Calculated properties

wurtzite aluminum nitride, Ca-O pair (Ca<sub>Al</sub>–O<sub>N</sub>), charge +1, spin 1/2, about C1 symmetry, nucleus: N with 4 Al at 1.85 to 1.91 Å, 2.81 Å from the atom with the most spin by HSE06 → ¹⁴N Fermi contact hyperfine constant 3.38 MHz, ¹⁴N anisotropic hyperfine constant b (A∥ = a + 2b) 3.19 MHz, ¹⁴N NQCC -0.13 MHz, asymmetry of the EFG tensor 0.52, Voronoi spin population of the atom 0.055 electrons, l = 0 projected spin population in the atom's PAW sphere 0.002 electrons
β-silicon nitride, Si-site Pd (Pd<sub>Si</sub>), charge -2, spin 1, about Cs symmetry, nucleus: N with 2 Si at 1.65 Å and 1 Pd at 2.06 Å, 2.06 Å from the atom with the most spin by r²SCAN on HSE06 geometries (remark: in a test radical the isotropic part was over 25% off the all-electron value) → ¹⁴N Fermi contact hyperfine constant 23.8 MHz, ¹⁴N anisotropic hyperfine constant b (A∥ = a + 2b) 4.67 MHz
h-BN [P63/mmc], Si on B's site next to a vacancy of B, at the measured lattice, charge -3, spin 1/2, about C1 symmetry, nucleus: N with 2 B at 1.41 to 1.45 Å and 1 Si at 1.71 Å, 1.71 Å from the atom with the most spin by DD-PBE0 on HSE06 geometries → ¹⁴N Fermi contact hyperfine constant 5.59 MHz, ¹⁴N anisotropic hyperfine constant b (A∥ = a + 2b) 1.87 MHz, Voronoi spin population of the atom 0.033 electrons
sinoite (disilicon dinitride oxide), N-N pair (N<sub>O</sub>–N<sub>O</sub>), charge +1, spin 1/2, about Cs symmetry, nucleus: N with 3 Si at 1.71 to 1.74 Å, 3.66 Å from the atom with the most spin, mean of 2 alike by HSE06 → ¹⁴N Fermi contact hyperfine constant 3.06 MHz, ¹⁴N anisotropic hyperfine constant b (A∥ = a + 2b) 0.64 MHz, ¹⁴N NQCC -2.18 MHz, asymmetry of the EFG tensor 0.20, Voronoi spin population of the atom 0.010 electrons, l = 0 projected spin population in the atom's PAW sphere 0.001 electrons
wurtzite gallium nitride, Mg-Mg pair (Mg<sub>Ga</sub>–Mg<sub>Ga</sub>), charge -1, spin 1/2, about Cs symmetry, nucleus: N with 3 Ga at 1.91 to 1.92 Å and 1 Mg at 2.06 Å, 3.2 Å from the atom with the most spin by PBEsol on HSE06 geometries → ¹⁴N Fermi contact hyperfine constant 3.53 MHz, ¹⁴N anisotropic hyperfine constant b (A∥ = a + 2b) 3.90 MHz, ¹⁴N NQCC -1.36 MHz, Voronoi spin population of the atom 0.077 electrons